Formula & Case & Theory & Remark & Change in transition-state energy from the clean surface, with both energies relative to the gas [eV] \\
\hline
the reaction SiH4* → SiH3* + H* on Mo(110) precovered with 6.2 Br per nm² & 1.12 nm² cell & rev-vdW-DF2 & this method missed its lab check on clean surfaces' barriers; the clean surface's value is doubtful & 1.24 \\